DFT results

adsorbed CN on Mo(321)
functional: rev-vdW-DF2
shortest adsorbate-to-substrate C–Mo bond distance: 2.06 Å
shortest adsorbate-to-substrate N–Mo bond distance: 2.14 Å
intramolecular C–N bond length of the adsorbed species: 1.32 Å